Computed values

With DFT-r2SCAN, we obtain for Hg incorporated on the Ga sublattice (HgGa) in hexagonal Ga2CuInO4 (#187) (substitution level 1/8) a maximum local spin moment of 0.125 μ_B. Calculations on Suzuki-type MnNa6Cl8 with DFT-PBE yield a maximum local spin moment of 4.460 μ_B.